Relaxed structures from a DFT study of an As dangling bond (backed by two Ga and one As) near the interface of Al2O3 on As-terminated GaAs(001)

They can include metastable forms and reference structures, such as a clean host or a free molecule. Learned potentials proposed many of the starting structures, and made any amorphous part.

A reaction's end (Al56As56Ga48H6NO78, net moment 1 μB), relaxed in r2SCAN:
245
Lattice="11.3358 0 0 0 11.3358 0 -0.0883 -0.3394 31.3893" pbc="T T T"
H 8.845 2.731 0.034
As 9.947 3.763 0.142
As 3.626 3.547 0.274
As 1.114 6.574 0.292
As 7.471 7.239 0.333
As 1.07 0.49 0.416
H 0.059 5.551 0.637
As 10.181 10.036 0.552
As 4.837 10.089 0.766
As 6.486 0.529 1.072
Ga 8.469 5.349 1.561
Ga 11.327 2.403 1.682
Ga 2.708 5.288 1.709
Ga 5.311 2.65 1.811
Ga 11.287 8.147 1.779
Ga 5.868 8.13 1.911
Ga 2.804 11.046 1.914
Ga 8.509 10.826 2.151
As 7.044 3.912 3.06
As 4.21 6.722 3.101
As 1.339 3.851 3.193
As 9.85 6.696 3.167
As 1.428 9.493 3.236
As 9.905 1.125 3.278
As 4.132 1.144 3.378
As 7.083 9.466 3.536
Ga 5.628 5.312 4.542
Ga 8.426 2.533 4.618
Ga 11.26 5.275 4.594
Ga 2.823 8.075 4.636
Ga -0.003 10.959 4.632
Ga 2.702 2.529 4.745
Ga 5.597 11.007 4.746
Ga 8.534 8.013 4.783
As 4.219 3.934 6.046
As 1.378 6.67 6.03
As 1.344 1.038 6.112
As 7.058 1.095 6.075
As 9.845 3.907 6.065
As 7.012 6.649 6.096
As 4.177 9.537 6.084
As 9.932 9.543 6.079
Ga 5.618 2.503 7.471
Ga 11.252 2.463 7.488
Ga 2.796 5.309 7.492
Ga 8.44 5.277 7.521
Ga 0 8.113 7.469
Ga 5.622 8.135 7.482
Ga 2.779 10.961 7.516
Ga 8.48 10.971 7.471
As 9.865 1.046 8.921
As 4.219 1.069 8.886
As 1.364 3.874 8.888
As 7.025 3.874 8.928
As 4.203 6.737 8.909
As 9.882 6.725 8.879
As 1.374 9.523 8.914
As 7.052 9.555 8.884
Ga 2.793 2.469 10.313
Ga 8.443 2.461 10.336
Ga 5.628 5.33 10.319
Ga 11.278 5.296 10.298
Ga 2.792 8.136 10.345
Ga 8.468 8.132 10.305
Ga 11.28 10.931 10.314
Ga 5.651 11 10.301
As 1.377 1.014 11.691
As 4.21 3.922 11.715
As 9.825 3.928 11.726
As 1.364 6.686 11.729
As 7.067 6.72 11.745
As 4.224 9.592 11.704
As 7.065 1.045 11.768
As 9.849 9.537 11.75
Ga 11.238 2.432 13.019
Ga 5.67 2.549 13.114
Ga 11.244 8.065 13.126
Ga 5.665 8.2 13.09
Ga 2.782 5.293 13.174
Ga 2.82 10.988 13.153
Ga 8.473 10.958 13.225
Ga 8.433 5.312 13.253
As 1.34 3.75 14.444
As 9.936 1.076 14.545
As 4.244 1.174 14.492
As 4.269 6.796 14.508
As 1.365 9.475 14.469
As 7.018 9.523 14.625
As 7.018 3.873 14.691
As 9.892 6.709 14.679
Ga 11.212 5.016 15.916
Ga 2.813 8.162 15.931
Ga 0.096 10.962 15.905
Ga 5.646 11.118 15.91
Ga 2.784 2.48 15.995
Ga 5.47 5.295 16.027
Ga 8.519 2.415 16.084
Ga 8.523 8.209 16.125
As 1.904 6.043 17.021
As 9.557 10.138 17.139
As 3.688 10.186 17.157
As 1.837 0.598 17.398
As 3.688 4.324 17.443
As 7.028 1.009 17.545
As 10.107 3.572 17.51
As 7.034 6.68 17.496
H 5.931 2.096 17.721
H 1.41 6.262 18.44
Al 8.687 5.21 18.578
Al 10.042 9.847 19.402
Al 4.249 10.266 19.498
O 9.739 6.119 19.661
Al 6.402 7.399 19.713
O 10.911 8.335 19.939
O 5.08 8.74 20.013
O 5.312 0.294 20.086
O 8.414 10.146 20.115
O 8.179 4.356 20.151
O 2.248 7.505 20.211
O 2.583 10.32 20.171
Al 7.271 0.139 20.271
O 2.737 1.996 20.254
Al 1.485 0.578 20.388
O 5.483 3.253 20.414
O 5.135 6.263 20.434
Al 1.202 9.08 20.376
O 0.067 10.659 20.398
O 8.256 1.616 20.55
Al 4.45 1.8 20.569
O 0.265 1.971 20.587
O 0.361 4.638 20.596
Al 1.553 5.921 20.749
Al 3.951 7.557 20.692
Al 7.246 3.08 20.814
O 2.849 4.693 20.783
O 7.756 7.754 20.774
Al 1.542 3.277 20.917
Al 9.894 4.765 20.896
Al 9.602 7.429 20.891
Al 4.598 4.706 21.118
Al 9.989 1.671 21.266
Al 7.881 9.252 21.842
O 9.701 3.28 22.048
O 9.754 6.068 22.14
O 9.616 8.912 22.129
O 7.208 10.935 22.109
O 1.075 9.059 22.151
O 1.777 0.627 22.264
O 4.418 1.694 22.342
O 3.774 7.72 22.427
Al 10.946 10.132 22.36
O 10.145 0.411 22.476
O 1.332 6.376 22.475
O 7.014 2.912 22.594
O 4.854 4.553 22.832
O 1.498 3.454 22.86
O 4.15 10.248 22.939
Al 3.405 0.391 23.002
Al 2.079 7.915 23.002
O 6.687 8.534 23.145
Al 4.944 8.814 23.252
Al 8.583 3.073 23.405
Al 1.361 1.813 23.55
Al 5.46 2.59 23.455
Al 7.522 0.235 23.741
Al 1.323 5.068 23.667
Al 9.552 5.954 23.86
O 8.652 1.559 24.219
O 11.22 10.341 24.16
O 8.513 4.532 24.343
O 6.041 0.946 24.402
O 8.771 7.403 24.435
Al 10.066 0.42 24.501
O 2.752 1.134 24.477
O -0.032 1.834 24.569
Al 4.604 5.074 24.559
O 11.111 5.385 24.615
O 2.762 5.624 24.561
O 8.663 10.426 24.551
O 2.068 8.482 24.658
Al 6.74 7.684 24.793
O 4.925 3.332 24.928
O 4.931 8.253 24.925
O 6.292 5.953 24.981
Al 9.131 8.898 25.32
Al 0.793 9.533 25.373
Al 7.515 4.931 25.797
Al 3.493 9.028 25.803
O 4.285 10.608 25.971
Al 5.653 0.377 26.054
Al 2.879 0.562 26.17
O 7.576 8.524 26.235
Al 2.733 6.056 26.349
O 10.744 8.763 26.27
O 10.352 0.503 26.443
Al -0.008 1.997 26.353
Al 10.826 5.147 26.438
O 1.939 10.357 26.357
O 4.153 5.066 26.464
O 8.999 5.641 26.602
Al 4.719 3.405 26.704
O 4.461 1.542 26.823
O 1.714 1.902 26.765
O 10.613 3.486 26.922
O 6.566 3.877 26.899
O 1.137 5.625 26.937
O 3.164 7.699 26.959
O 6.978 0.096 27.064
Al 7.717 8.355 27.953
Al 11.132 8.669 28.088
Al 10.389 0.272 28.207
O 3.648 3.181 28.387
Al 8.837 5.664 28.388
Al 1.795 2.409 28.503
O 7.394 6.704 28.481
O 9.428 8.47 28.584
O 0.244 10.318 28.645
Al 4.436 1.408 28.719
O 11.184 1.777 28.666
Al 6.783 3.655 28.663
O 10.552 5.495 28.653
O 1.043 7.606 28.676
Al 6.969 0.005 28.803
Al 2.952 7.715 28.755
Al 10.564 3.537 28.921
O 8.482 4.012 28.889
Al 1.045 5.74 28.887
O 8.918 -0.158 29.007
O 2.666 0.89 28.978
O 6.084 2.107 28.967
O 5.127 -0.225 29.05
O 1.052 3.897 29.109
O 2.894 5.907 29.081
O 7.121 9.448 29.208
O 5.616 4.898 29.328
O 4.817 7.807 29.293
O 2.92 9.434 29.389
Al 3.885 4.494 29.618
Al 1.765 10.783 29.563
Al 6.068 6.58 29.734
Al 4.713 9.556 29.757
Al 8.834 9.604 29.925
H 6.851 1.537 30.566
N 7.184 0.59 30.749
H 8.177 0.686 30.953

A reaction's end (Al56As56Ga48H6NO78, net moment 1 μB), relaxed in r2SCAN:
245
Lattice="11.3358 0 0 0 11.3358 0 -0.0883 -0.3394 31.3893" pbc="T T T"
As 10.212 4.075 0.237
As 3.664 3.535 0.303
As 1.263 6.665 0.29
As 7.494 7.291 0.334
As 0.846 0.398 0.4
H 0.016 5.198 0.393
As 6.608 0.558 0.529
As 10.271 10.055 0.6
As 4.855 10.17 0.744
Ga 11.294 2.481 1.745
Ga 2.756 5.3 1.71
Ga 8.579 5.451 1.695
Ga 5.425 2.441 1.779
Ga 0.052 8.117 1.806
Ga 5.869 8.211 1.895
Ga 2.764 11.001 1.892
Ga 8.414 11.058 2.013
As 7.048 3.93 3.036
As 4.246 6.763 3.096
As 1.379 3.891 3.218
As 4.101 1.125 3.342
As 9.883 1.179 3.28
As 9.911 6.786 3.25
As 1.438 9.505 3.282
As 7.142 9.57 3.449
Ga 5.659 5.341 4.524
Ga 8.423 2.602 4.62
Ga 11.302 5.303 4.632
Ga -0.01 11.009 4.628
Ga 2.749 2.564 4.736
Ga 2.871 8.095 4.653
Ga 5.614 11.029 4.691
Ga 8.534 8.132 4.777
As 4.252 3.972 6.042
As 1.411 6.709 6.048
As 1.367 1.079 6.094
As 7.056 1.132 6.05
As 9.862 3.943 6.075
As 7.038 6.705 6.066
As 4.216 9.574 6.077
As 9.947 9.605 6.096
Ga 5.638 2.535 7.467
Ga 11.274 2.494 7.485
Ga 2.824 5.335 7.497
Ga 8.457 5.331 7.509
Ga 0.018 8.154 7.471
Ga 5.645 8.164 7.477
Ga 2.8 10.994 7.499
Ga 8.479 11.026 7.469
As 4.235 1.101 8.876
As 9.878 1.085 8.916
As 1.384 3.903 8.885
As 7.046 3.914 8.915
As 4.227 6.768 8.907
As 9.9 6.762 8.875
As 1.398 9.56 8.906
As 7.068 9.589 8.877
Ga 2.808 2.495 10.309
Ga 8.458 2.5 10.331
Ga 11.294 5.325 10.293
Ga 5.647 5.357 10.315
Ga 2.809 8.165 10.34
Ga 8.483 8.166 10.3
Ga 5.663 11.029 10.295
Ga 11.294 10.962 10.305
As 1.389 1.041 11.684
As 4.227 3.947 11.708
As 9.841 3.957 11.723
As 1.381 6.713 11.722
As 7.084 6.748 11.738
As 4.239 9.619 11.699
As 9.866 9.565 11.742
As 7.08 1.073 11.758
Ga 11.249 2.454 13.016
Ga 5.682 2.571 13.109
Ga 11.256 8.088 13.12
Ga 5.679 8.224 13.084
Ga 2.829 11.012 13.147
Ga 2.797 5.316 13.167
Ga 8.445 5.338 13.249
Ga 8.485 10.981 13.217
As 1.355 3.771 14.436
As 9.948 1.093 14.54
As 4.254 1.195 14.486
As 4.285 6.816 14.5
As 1.377 9.496 14.46
As 7.031 9.544 14.619
As 7.031 3.894 14.683
As 9.902 6.732 14.673
Ga 11.223 5.035 15.905
Ga 2.826 8.181 15.921
Ga 0.107 10.976 15.902
Ga 5.655 11.138 15.903
Ga 2.793 2.497 15.993
Ga 5.481 5.312 16.023
Ga 8.528 2.43 16.077
Ga 8.531 8.227 16.126
As 1.911 6.067 17.008
As 9.573 10.15 17.141
As 3.702 10.199 17.151
As 1.848 0.61 17.394
As 3.694 4.347 17.438
As 7.033 1.026 17.538
As 10.126 3.58 17.494
As 7.046 6.682 17.498
H 5.935 2.113 17.708
H 1.421 6.295 18.423
Al 8.696 5.198 18.574
Al 10.039 9.827 19.406
Al 4.246 10.243 19.499
O 9.738 6.1 19.671
Al 6.397 7.374 19.721
O 10.905 8.314 19.944
O 5.069 8.712 20.012
O 5.314 0.27 20.087
O 8.183 4.323 20.134
O 8.406 10.113 20.108
O 2.243 7.482 20.22
O 2.576 10.297 20.163
Al 7.269 0.108 20.283
O 2.731 1.975 20.255
Al 1.48 0.556 20.392
O 5.476 3.23 20.406
Al 1.195 9.059 20.381
O 0.064 10.639 20.398
O 8.258 1.584 20.543
O 5.134 6.236 20.454
Al 4.445 1.776 20.57
O 0.26 1.948 20.59
O 0.355 4.618 20.601
Al 3.946 7.531 20.704
Al 7.244 3.049 20.793
O 2.843 4.671 20.792
Al 1.547 5.9 20.762
O 7.748 7.726 20.785
Al 1.534 3.255 20.921
Al 9.887 4.742 20.903
Al 9.596 7.406 20.902
Al 4.591 4.674 21.129
Al 9.986 1.644 21.267
Al 7.873 9.217 21.856
O 9.696 3.253 22.049
O 9.731 6.039 22.149
O 9.611 8.888 22.133
O 7.206 10.902 22.107
O 1.07 9.041 22.157
O 1.773 0.601 22.264
O 4.405 1.679 22.341
O 3.768 7.695 22.438
Al 10.939 10.108 22.374
O 10.144 0.386 22.48
O 1.327 6.358 22.483
O 7.01 2.881 22.569
O 4.835 4.486 22.848
O 1.48 3.431 22.866
O 4.14 10.223 22.924
Al 3.404 0.372 23.009
Al 2.073 7.897 23.009
O 6.679 8.508 23.157
Al 4.939 8.793 23.261
Al 5.461 2.583 23.442
Al 8.567 3.042 23.398
Al 1.341 1.785 23.543
Al 7.505 0.201 23.743
Al 1.317 5.049 23.675
Al 9.515 5.922 23.871
O 8.631 1.528 24.215
O 11.205 10.315 24.178
O 8.48 4.49 24.345
O 6.009 0.906 24.364
O 8.745 7.385 24.429
Al 10.041 0.391 24.513
O 2.737 1.13 24.475
O 8.652 10.394 24.547
O -0.04 1.784 24.58
Al 4.618 5.029 24.582
O 11.095 5.375 24.602
O 2.773 5.591 24.56
O 2.055 8.464 24.668
Al 6.74 7.646 24.813
O 4.926 8.224 24.932
O 5.071 3.319 24.967
O 6.282 5.916 25.01
Al 9.108 8.87 25.332
Al 0.772 9.501 25.394
Al 7.482 4.852 25.828
Al 3.485 8.986 25.799
O 4.23 10.584 25.915
Al 5.607 0.336 26.004
Al 2.845 0.536 26.159
Al 2.75 6.023 26.349
O 7.574 8.485 26.261
O 10.714 8.738 26.285
Al -0.024 1.971 26.356
Al 10.82 5.155 26.419
O 1.894 10.341 26.39
O 10.283 0.513 26.477
O 4.144 5.001 26.468
O 8.978 5.623 26.554
O 4.431 1.506 26.806
O 1.689 1.855 26.801
Al 4.799 3.377 26.752
O 10.64 3.488 26.884
O 1.14 5.625 26.903
O 6.96 -0.028 26.951
O 6.597 3.845 27.037
O 3.168 7.67 26.962
Al 7.71 8.406 27.994
Al 11.088 8.698 28.108
Al 10.283 0.323 28.251
Al 8.824 5.636 28.324
O 3.692 3.127 28.423
Al 1.755 2.39 28.529
O 7.436 6.729 28.509
O 10.549 5.553 28.572
O 9.39 8.639 28.632
Al 6.872 0.097 28.682
Al 4.404 1.354 28.706
O 11.134 1.8 28.691
O 1.013 7.619 28.657
O 0.163 10.361 28.656
O 8.619 3.946 28.782
Al 1.031 5.745 28.817
Al 2.927 7.705 28.757
O 5.057 -0.296 28.948
O 6.167 1.87 28.863
Al 6.866 3.514 28.881
Al 10.521 3.555 28.856
O 2.867 5.889 29.048
O 8.772 0.043 29.121
O 2.617 0.888 29.065
O 1.024 3.91 29.076
O 7.085 9.516 29.228
O 5.585 4.914 29.3
O 4.8 7.793 29.291
O 2.876 9.418 29.388
Al 3.872 4.489 29.609
Al 1.708 10.753 29.55
Al 6.065 6.576 29.709
Al 4.682 9.536 29.762
Al 8.753 9.772 29.981
N 7.016 3.389 30.827
H 7.636 2.669 31.183
H 6.075 3.216 31.195
H 7.303 4.282 31.226

A reaction's end (Al56As56Ga48H6NO78, net moment 1 μB), relaxed in r2SCAN:
245
Lattice="11.3358 0 0 0 11.3358 0 -0.0883 -0.3394 31.3893" pbc="T T T"
As 10.214 4.077 0.239
As 3.665 3.536 0.306
As 1.266 6.666 0.293
As 7.496 7.292 0.335
As 0.847 0.399 0.403
H 0.019 5.198 0.394
As 6.611 0.56 0.531
As 10.273 10.055 0.602
As 4.858 10.171 0.747
Ga 11.297 2.483 1.747
Ga 2.759 5.301 1.713
Ga 8.582 5.454 1.696
Ga 5.427 2.442 1.782
Ga 0.054 8.119 1.809
Ga 5.872 8.213 1.897
Ga 2.767 11.002 1.895
Ga 8.417 11.06 2.015
As 7.052 3.932 3.037
As 4.249 6.765 3.098
As 1.382 3.893 3.221
As 4.104 1.127 3.345
As 9.886 1.181 3.282
As 9.913 6.788 3.252
As 1.441 9.507 3.284
As 7.145 9.572 3.451
Ga 5.662 5.343 4.526
Ga 8.426 2.604 4.622
Ga 11.305 5.305 4.634
Ga -0.007 11.011 4.631
Ga 2.752 2.566 4.738
Ga 2.874 8.097 4.655
Ga 5.618 11.03 4.693
Ga 8.537 8.134 4.779
As 4.256 3.973 6.044
As 1.37 1.08 6.096
As 7.059 1.133 6.052
As 9.865 3.945 6.077
As 1.414 6.711 6.05
As 7.041 6.706 6.069
As 4.22 9.576 6.079
As 9.95 9.607 6.099
Ga 5.641 2.537 7.469
Ga 11.277 2.495 7.487
Ga 2.827 5.337 7.499
Ga 8.46 5.332 7.511
Ga 0.021 8.156 7.473
Ga 5.647 8.165 7.479
Ga 2.803 10.996 7.501
Ga 8.482 11.027 7.471
As 4.238 1.102 8.878
As 9.881 1.087 8.918
As 1.386 3.905 8.887
As 7.049 3.916 8.917
As 4.23 6.769 8.909
As 9.903 6.764 8.877
As 1.401 9.562 8.909
As 7.071 9.591 8.88
Ga 2.811 2.496 10.311
Ga 8.46 2.501 10.333
Ga 11.296 5.326 10.296
Ga 5.649 5.358 10.317
Ga 2.812 8.167 10.342
Ga 8.486 8.167 10.302
Ga 5.665 11.031 10.297
Ga 11.296 10.963 10.307
As 1.392 1.042 11.686
As 4.229 3.949 11.71
As 9.843 3.958 11.725
As 1.383 6.714 11.725
As 7.086 6.749 11.74
As 4.241 9.621 11.701
As 9.868 9.566 11.745
As 7.082 1.075 11.761
Ga 11.251 2.454 13.018
Ga 5.683 2.572 13.111
Ga 11.258 8.089 13.122
Ga 5.681 8.225 13.086
Ga 2.831 11.013 13.149
Ga 2.799 5.316 13.17
Ga 8.487 10.982 13.22
Ga 8.447 5.339 13.252
As 1.356 3.772 14.438
As 9.949 1.094 14.542
As 4.255 1.196 14.488
As 4.286 6.817 14.502
As 1.379 9.497 14.463
As 7.032 9.545 14.621
As 7.032 3.895 14.686
As 9.903 6.733 14.676
Ga 11.224 5.035 15.908
Ga 2.827 8.181 15.924
Ga 0.108 10.977 15.904
Ga 5.656 11.138 15.906
Ga 2.793 2.498 15.995
Ga 5.482 5.313 16.025
Ga 8.528 2.43 16.079
Ga 8.532 8.227 16.129
As 1.912 6.067 17.01
As 9.574 10.15 17.144
As 3.702 10.199 17.154
As 1.849 0.611 17.396
As 3.695 4.347 17.44
As 7.034 1.026 17.541
As 10.126 3.581 17.496
As 7.045 6.684 17.5
H 5.936 2.113 17.711
H 1.421 6.295 18.425
Al 8.694 5.198 18.576
Al 10.037 9.827 19.408
Al 4.244 10.243 19.502
O 9.736 6.1 19.673
Al 6.395 7.375 19.724
O 10.904 8.314 19.946
O 5.068 8.712 20.014
O 5.312 0.271 20.089
O 8.181 4.324 20.136
O 8.405 10.113 20.11
O 2.241 7.482 20.222
O 2.574 10.297 20.166
Al 7.268 0.108 20.285
O 2.729 1.975 20.257
Al 1.479 0.556 20.395
O 5.474 3.23 20.409
Al 1.194 9.059 20.384
O 0.062 10.639 20.401
O 8.257 1.584 20.546
O 5.132 6.236 20.456
Al 4.443 1.776 20.572
O 0.259 1.949 20.592
O 0.354 4.618 20.603
Al 3.944 7.532 20.706
Al 7.242 3.05 20.795
O 2.841 4.671 20.794
Al 1.546 5.9 20.764
O 7.746 7.726 20.788
Al 1.533 3.255 20.923
Al 9.886 4.742 20.905
Al 9.595 7.406 20.904
Al 4.589 4.674 21.131
Al 9.984 1.644 21.27
Al 7.872 9.218 21.858
O 9.694 3.253 22.051
O 9.61 8.888 22.135
O 7.204 10.903 22.11
O 9.73 6.039 22.151
O 1.068 9.042 22.16
O 1.771 0.601 22.267
O 4.403 1.68 22.343
O 3.766 7.695 22.44
Al 10.937 10.108 22.376
O 10.142 0.387 22.483
O 1.326 6.358 22.485
O 7.009 2.882 22.571
O 4.833 4.486 22.85
O 1.478 3.432 22.868
O 4.138 10.223 22.926
Al 3.402 0.372 23.011
Al 2.072 7.897 23.011
O 6.678 8.508 23.16
Al 4.937 8.794 23.264
Al 5.459 2.583 23.445
Al 8.566 3.042 23.4
Al 1.339 1.785 23.546
Al 7.503 0.202 23.746
Al 1.315 5.05 23.677
Al 9.513 5.922 23.873
O 8.629 1.529 24.217
O 11.204 10.315 24.18
O 8.479 4.49 24.347
O 6.007 0.907 24.367
O 8.743 7.385 24.431
Al 10.04 0.391 24.515
O 2.735 1.13 24.477
O 8.651 10.394 24.549
O -0.042 1.784 24.582
Al 4.616 5.029 24.584
O 11.093 5.375 24.604
O 2.771 5.591 24.562
O 2.054 8.464 24.67
Al 6.738 7.646 24.816
O 4.924 8.224 24.935
O 5.068 3.319 24.969
O 6.28 5.916 25.012
Al 9.106 8.87 25.334
Al 0.77 9.501 25.396
Al 7.48 4.853 25.83
Al 3.483 8.986 25.802
O 4.228 10.585 25.917
Al 5.605 0.337 26.006
Al 2.843 0.537 26.161
O 7.572 8.485 26.264
O 10.713 8.738 26.288
Al -0.026 1.972 26.358
Al 10.819 5.155 26.42
Al 2.748 6.024 26.351
O 1.893 10.342 26.391
O 10.281 0.513 26.48
O 4.142 5.001 26.47
O 8.977 5.623 26.556
O 4.43 1.507 26.808
O 1.688 1.855 26.803
Al 4.797 3.378 26.754
O 10.639 3.489 26.886
O 1.138 5.627 26.905
O 6.958 -0.027 26.954
O 6.595 3.845 27.038
O 3.166 7.67 26.965
Al 7.709 8.406 27.996
Al 11.086 8.699 28.11
Al 10.281 0.324 28.254
Al 8.823 5.636 28.326
O 3.69 3.128 28.425
Al 1.754 2.39 28.532
O 7.435 6.729 28.51
O 10.548 5.553 28.575
O 9.388 8.639 28.635
Al 6.871 0.098 28.685
Al 4.402 1.355 28.708
O 11.132 1.801 28.693
O 1.012 7.62 28.659
O 0.161 10.362 28.658
O 8.617 3.946 28.783
Al 1.029 5.745 28.818
Al 2.926 7.705 28.76
O 6.166 1.87 28.865
Al 6.865 3.514 28.883
Al 10.519 3.556 28.859
O 5.055 -0.295 28.951
O 2.865 5.889 29.049
O 8.77 0.043 29.124
O 2.615 0.888 29.068
O 1.023 3.91 29.078
O 7.084 9.516 29.23
O 5.583 4.914 29.302
O 4.799 7.793 29.294
O 2.874 9.418 29.39
Al 3.87 4.489 29.61
Al 1.707 10.753 29.553
Al 6.064 6.576 29.712
Al 4.681 9.537 29.765
Al 8.751 9.772 29.983
N 7.016 3.39 30.828
H 7.638 2.672 31.185
H 6.075 3.214 31.197
H 7.299 4.284 31.229

A reaction's end (Al56As56Ga48H6NO78, net moment 1 μB), relaxed in r2SCAN:
245
Lattice="11.3358 0 0 0 11.3358 0 -0.0883 -0.3394 31.3893" pbc="T T T"
As 9.741 3.431 0.041
As 3.71 3.527 0.251
As 1.14 6.52 0.274
As 1.117 0.488 0.407
H 0.074 5.449 0.457
As 6.912 6.626 0.533
As 10.148 9.913 0.559
H 5.829 5.561 0.652
As 4.863 10.086 0.756
As 6.534 0.513 1.105
Ga 11.258 2.387 1.595
Ga 8.666 5.045 1.572
Ga 2.686 5.217 1.702
Ga 11.302 8.05 1.767
Ga 5.336 2.596 1.871
Ga 2.804 11.004 1.919
Ga 5.741 8.156 2.044
Ga 8.544 10.796 2.146
As 7.061 3.858 3.12
As 9.843 6.623 3.146
As 1.314 3.781 3.169
As 4.14 6.67 3.164
As 1.41 9.445 3.229
As 9.923 1.085 3.285
As 4.11 1.101 3.398
As 7.107 9.444 3.544
Ga 8.428 2.456 4.646
Ga 11.261 5.216 4.583
Ga 5.624 5.276 4.567
Ga -0.013 10.915 4.636
Ga 2.671 2.488 4.747
Ga 2.768 8.036 4.675
Ga 8.53 7.946 4.777
Ga 5.585 10.967 4.758
As 4.201 3.888 6.049
As 1.331 0.993 6.124
As 7.046 1.041 6.099
As 9.842 3.861 6.071
As 1.341 6.62 6.055
As 7.004 6.614 6.112
As 4.162 9.496 6.091
As 9.922 9.489 6.077
Ga 11.243 2.423 7.499
Ga 5.603 2.465 7.48
Ga 8.437 5.235 7.527
Ga 2.784 5.268 7.499
Ga 5.611 8.102 7.493
Ga 11.313 8.071 7.487
Ga 2.771 10.926 7.526
Ga 8.471 10.916 7.48
As 4.207 1.035 8.897
As 9.852 1.005 8.925
As 1.354 3.836 8.898
As 7.013 3.839 8.932
As 4.191 6.701 8.913
As 9.863 6.688 8.896
As 1.361 9.488 8.919
As 7.039 9.517 8.898
Ga 2.783 2.437 10.325
Ga 8.432 2.427 10.337
Ga 5.618 5.298 10.324
Ga 11.269 5.264 10.306
Ga 2.781 8.105 10.348
Ga 8.454 8.098 10.322
Ga 11.271 10.898 10.321
Ga 5.641 10.97 10.31
As 1.364 0.984 11.7
As 4.198 3.897 11.723
As 9.811 3.898 11.727
As 1.354 6.659 11.734
As 4.21 9.563 11.708
As 7.054 1.019 11.773
As 7.051 6.689 11.757
As 9.838 9.51 11.759
Ga 11.226 2.409 13.023
Ga 5.662 2.527 13.118
Ga 11.238 8.041 13.132
Ga 5.651 8.177 13.097
Ga 2.77 5.271 13.182
Ga 8.463 10.938 13.231
Ga 2.809 10.961 13.16
Ga 8.425 5.286 13.258
As 1.324 3.731 14.45
As 9.923 1.061 14.55
As 4.234 1.152 14.492
As 4.252 6.778 14.516
As 1.353 9.455 14.481
As 7.006 9.505 14.626
As 7.008 3.853 14.695
As 9.887 6.685 14.68
Ga 11.201 4.995 15.931
Ga 2.8 8.144 15.948
Ga 0.082 10.95 15.91
Ga 5.635 11.102 15.914
Ga 2.778 2.466 15.988
Ga 5.462 5.281 16.027
Ga 8.51 2.402 16.091
Ga 8.518 8.19 16.116
As 1.9 6.016 17.034
As 9.535 10.128 17.131
As 3.67 10.186 17.163
As 1.821 0.598 17.398
As 3.687 4.297 17.441
As 7.018 0.998 17.549
As 10.079 3.566 17.53
As 7.026 6.684 17.478
H 5.924 2.088 17.726
H 1.404 6.221 18.456
Al 8.662 5.22 18.589
Al 10.029 9.875 19.396
Al 4.244 10.328 19.497
O 9.727 6.137 19.652
Al 6.39 7.452 19.674
O 10.898 8.363 19.93
O 5.09 8.811 19.999
O 5.303 0.353 20.099
O 8.407 10.189 20.113
O 8.156 4.391 20.179
O 2.23 7.547 20.182
O 2.582 10.36 20.184
Al 7.259 0.18 20.267
O 2.73 2.023 20.275
O 5.094 6.327 20.321
Al 1.472 0.612 20.383
Al 1.19 9.113 20.366
O 0.059 10.689 20.385
O 5.463 3.315 20.463
O 8.226 1.661 20.569
Al 4.443 1.858 20.601
O 0.252 2.003 20.588
O 0.345 4.668 20.602
Al 3.938 7.624 20.645
O 2.831 4.72 20.746
Al 1.545 5.954 20.724
O 7.747 7.789 20.746
Al 7.219 3.126 20.863
Al 1.534 3.314 20.914
Al 9.881 4.793 20.9
Al 9.593 7.454 20.876
Al 4.581 4.807 21.109
Al 9.974 1.701 21.265
Al 7.877 9.276 21.821
O 9.681 3.306 22.056
O 9.746 6.101 22.134
O 9.608 8.939 22.12
O 1.063 9.089 22.141
O 7.209 10.959 22.116
O 1.752 0.652 22.263
O 4.423 1.696 22.374
O 3.763 7.798 22.376
Al 10.937 10.163 22.356
O 10.123 0.435 22.471
O 1.338 6.407 22.453
O 6.984 2.919 22.65
O 4.834 4.941 22.786
O 1.507 3.483 22.854
Al 3.369 0.387 22.985
Al 2.082 7.945 22.979
O 4.182 10.285 22.988
O 6.705 8.561 23.143
Al 4.957 8.826 23.234
Al 8.584 3.086 23.426
Al 1.368 1.848 23.554
Al 5.537 2.365 23.558
Al 7.582 0.202 23.749
Al 1.334 5.104 23.652
Al 9.564 5.981 23.852
O 11.248 10.392 24.148
O 8.655 1.568 24.236
O 8.54 4.553 24.349
O 8.782 7.423 24.441
Al 10.092 0.45 24.525
O 6.09 0.868 24.455
O 2.755 1.136 24.471
Al 4.625 5.139 24.509
O -0.028 1.876 24.569
O 11.121 5.413 24.603
O 2.74 5.664 24.569
O 2.086 8.521 24.633
O 8.708 10.43 24.578
O 4.928 3.365 24.825
Al 6.759 7.705 24.794
O 4.941 8.258 24.906
O 6.328 5.988 25.018
Al 9.15 8.898 25.345
Al 0.81 9.561 25.352
Al 7.547 4.96 25.795
Al 3.507 9.022 25.781
O 4.289 10.593 26.02
Al 5.675 0.321 26.113
Al 2.883 0.573 26.169
Al 2.736 6.055 26.346
O 7.589 8.541 26.255
O 10.774 8.782 26.254
Al 0.011 2.045 26.356
O 4.166 5.067 26.422
Al 10.843 5.16 26.419
O 1.931 10.383 26.357
O 10.372 0.548 26.453
Al 4.741 3.412 26.625
O 9.027 5.683 26.614
O 1.74 1.943 26.739
O 4.491 1.554 26.782
O 6.582 3.863 26.836
O 10.628 3.52 26.937
O 3.17 7.706 26.939
O 1.135 5.654 26.951
O 7.007 0.052 27.11
Al 7.742 8.466 27.983
Al 11.165 8.724 28.072
Al 10.421 0.336 28.219
O 3.673 3.19 28.355
Al 8.874 5.696 28.397
Al 1.802 2.431 28.486
Al 6.795 3.667 28.606
O 7.488 6.81 28.574
O 9.457 8.612 28.562
O 0.265 10.367 28.646
Al 4.44 1.444 28.693
O -0.075 1.816 28.662
O 10.569 5.522 28.733
O 1.06 7.648 28.672
Al 2.962 7.751 28.731
Al 6.985 0.144 28.86
O 2.681 0.908 28.94
O 6.126 2.101 28.892
O 8.452 4.077 28.871
Al 1.061 5.776 28.898
O 8.942 -0.018 29.046
Al 10.609 3.567 29.039
O 5.141 -0.171 29.076
O 1.108 3.933 29.125
O 2.925 5.943 29.057
O 5.615 4.927 29.22
O 4.861 7.856 29.231
O 7.161 9.53 29.279
O 2.955 9.46 29.373
Al 3.891 4.507 29.573
Al 6.059 6.6 29.632
Al 1.794 10.807 29.555
Al 4.748 9.593 29.741
Al 8.888 9.748 29.911
H 6.646 1.609 30.656
N 7.147 0.734 30.802
H 8.098 1.072 31.025
